Computed values

| Crystal | Case | Theory | Remark | Momentum-transfer cross section (at 100 eV) [Å²] | Momentum-transfer cross section (at 300 eV) [Å²] | Momentum-transfer cross section (at 1000 eV) [Å²] | Momentum-transfer cross section (at 3000 eV) [Å²] |
|---|---|---|---|---|---|---|---|
| pair of neutral Hf and Tl atoms in vacuum | lowest electronic state obtained, classical binary collision, repulsive part of the potential only, energy in the centre-of-mass frame | scalar-relativistic Hartree-Fock | not checked against measurements | 5.89 | 3.80 | 2.24 | 1.31 |